When an orthorhombic inverse perovskite Sr3SiO(001) slab (14.1 Å film) is calculated with BLYP, the conduction band minimum below the vacuum level is 1.61 eV.